We ran rev-vdW-DF2 on tetragonal TiMoS (space group P4/nmm, No. 129) and found that its ΔEf is -0.9 eV/atom.

We ran r2SCAN+rVV10 on Al2SeS2 (space group R-3m) and found that its net magnetization is 0.0 Bohr magnetons per atom.